Simulation summary

| Crystal | System | Functional | Remark | Result |
|---|---|---|---|---|
| Cl on O's site in amorphous In-Zn oxide (In:Zn = 5:1) | at an O site originally bonded to Zn at 2.04 Å, In at 2.27 Å, In at 2.32 Å, In at 2.43 Å, In at 2.53 Å | HSE06 (relaxed in HSE06) | a learned potential made the glass; not checked against measurements; one site in one model | reaction energy of filling the O vacancy (negative if favourable) (from ½Cl2, charge +2 when empty and +1 when filled, Fermi level at the conduction band minimum) -1.41 eV |
| substitutional N at the O site in a-InGaZnO with In:Ga:Zn = 3:2:1 | O site with bonds of 1.89 Å to Ga, 1.94 Å to Zn, and 2.18 and 2.49 Å to In before substitution | DD-PBE0 | a learned potential made the glass; not checked against measurements, and a related check on crystals missed; one site in one model | reaction energy of filling the O vacancy (negative if favourable) (from ½N2, charge 0 when empty and -1 when filled, Fermi level at the conduction band minimum) -0.43 eV; reaction energy of filling the O vacancy (negative if favourable) (from ½N2, charge +2 when empty and -1 when filled, Fermi level at the conduction band minimum) -1.20 eV |
| substitutional Cl at the O site in a-InGaZnO with In:Ga:Zn = 1:3:2 | in place of an O atom that had two Ga neighbors at 1.84 and 1.85 Å and one Zn neighbor at 1.99 Å | HISS | a learned potential made the glass; not checked against measurements; one site in one model | reaction energy of filling the O vacancy (negative if favourable) (from ½Cl2, charge 0 when empty and +1 when filled, Fermi level at the conduction band minimum) -0.92 eV; reaction energy of filling the O vacancy (negative if favourable) (from ½Cl2, charge +2 when empty and +1 when filled, Fermi level at the conduction band minimum) -2.76 eV |
| substitutional F at the O site in a-InGaZnO with In:Ga:Zn = 1:4:1 | mean over 4 sites with 3 Ga around the replaced O | HSE06 | a learned potential made the glass; not checked against measurements | reaction energy of filling the O vacancy (negative if favourable) (from ½F2, charge 0 when empty and +1 when filled, Fermi level at the conduction band minimum) -4.04 eV; reaction energy of filling the O vacancy (negative if favourable) (from ½F2, charge +2 when empty and +1 when filled, Fermi level at the conduction band minimum) -5.10 eV |
| nitrogen-on-oxygen substitutional defect in InGaZnO4 (amorphous, low density, 5.53 g/cm³) | O site with bonds of 1.82 Å to Zn, 1.90 Å to Ga, and 2.21 and 2.49 Å to In before substitution | DD-PBE0 | a learned potential made the glass; not checked against measurements, and a related check on crystals missed; one site in one model | reaction energy of filling the O vacancy (negative if favourable) (from ½N2, charge 0 when empty and -1 when filled, Fermi level at the conduction band minimum) -0.83 eV; reaction energy of filling the O vacancy (negative if favourable) (from ½N2, charge +2 when empty and -1 when filled, Fermi level at the conduction band minimum) -2.12 eV |
| substitutional N at the O site in a-InGaZnO with In:Ga:Zn = 4:2:3 | O site originally coordinated by Zn (1.94 Å) and three In (2.12, 2.24 and 2.28 Å) | DD-PBE0 | a learned potential made the glass; not checked against measurements, and a related check on crystals missed; one site in one model | reaction energy of filling the O vacancy (negative if favourable) (from ½N2, charge 0 when empty and -1 when filled, Fermi level at the conduction band minimum) 0.06 eV; reaction energy of filling the O vacancy (negative if favourable) (from ½N2, charge +2 when empty and -1 when filled, Fermi level at the conduction band minimum) -0.70 eV |
| substitutional F at the O site in a-InGaZnO with In:Ga:Zn = 3:1:1 | in place of an O atom that had two Ga neighbors at 1.85 and 1.95 Å and one In neighbor at 2.16 Å | r²SCAN | a learned potential made the glass; not checked against measurements; one site in one model | reaction energy of filling the O vacancy (negative if favourable) (from ½F2, charge 0 when empty and +1 when filled, Fermi level at the conduction band minimum) -5.97 eV; reaction energy of filling the O vacancy (negative if favourable) (from ½F2, charge +2 when empty and +1 when filled, Fermi level at the conduction band minimum) -3.34 eV |
| N_O defect in amorphous Ga2O3 | O site, originally CN = 3 with r(O–Ga) = 1.86, 1.89, 1.96 Å | r²SCAN | a learned potential made the glass; not checked against measurements, and a related check on crystals missed; one site in one model | reaction energy of filling the O vacancy (negative if favourable) (from ½N2, charge 0 when empty and -1 when filled, Fermi level at the conduction band minimum) -1.18 eV; reaction energy of filling the O vacancy (negative if favourable) (from ½N2, charge +2 when empty and -1 when filled, Fermi level at the conduction band minimum) -1.88 eV |
| F on O's site in amorphous In-Ga-Zn oxide (In:Ga:Zn = 1:1:2) | at an O site originally bonded to Zn at 1.94 Å, Zn at 2.00 Å, In at 2.12 Å, Ga at 2.14 Å | HSE06 (relaxed in HSE06) | a learned potential made the glass; not checked against measurements; one site in one model; includes a lasting rearrangement of the glass | reaction energy of filling the O vacancy (negative if favourable) (from ½F2, charge 0 when empty and +1 when filled, Fermi level at the conduction band minimum) -3.88 eV; reaction energy of filling the O vacancy (negative if favourable) (from ½F2, charge +2 when empty and +1 when filled, Fermi level at the conduction band minimum) -5.08 eV |
| substitutional F at the O site in a-InGaZnO with In:Ga:Zn = 4:1:1 | O site originally coordinated by Zn (1.96 Å) and three In (2.09, 2.14 and 2.20 Å) | HSE06 (relaxed in HSE06) | a learned potential made the glass; not checked against measurements; one site in one model | reaction energy of filling the O vacancy (negative if favourable) (from ½F2, charge 0 when empty and +1 when filled, Fermi level at the conduction band minimum) -4.64 eV; reaction energy of filling the O vacancy (negative if favourable) (from ½F2, charge +2 when empty and +1 when filled, Fermi level at the conduction band minimum) -4.05 eV |
| N_O defect in a-In-Ga-O (In/Ga = 1/2) | oxygen position formerly bound to one gallium (1.78 Å) and two indium atoms (2.05, 2.12 Å) | HISS | a learned potential made the glass; not checked against measurements, and a related check on crystals missed; one site in one model | reaction energy of filling the O vacancy (negative if favourable) (from ½N2, charge 0 when empty and -1 when filled, Fermi level at the conduction band minimum) 0.38 eV; reaction energy of filling the O vacancy (negative if favourable) (from ½N2, charge +2 when empty and -1 when filled, Fermi level at the conduction band minimum) -1.80 eV |
| N_O defect in a-Ga-Zn-O (Ga/Zn = 1/2) | at the oxygen site with four zinc nearest neighbours at 1.95, 1.97, 2.00 and 2.02 Å prior to defect formation | DD-PBE0 | a learned potential made the glass; not checked against measurements, and a related check on crystals missed; one site in one model | reaction energy of filling the O vacancy (negative if favourable) (from ½N2, charge 0 when empty and -1 when filled, Fermi level at the conduction band minimum) -0.60 eV; reaction energy of filling the O vacancy (negative if favourable) (from ½N2, charge +2 when empty and -1 when filled, Fermi level at the conduction band minimum) -2.05 eV |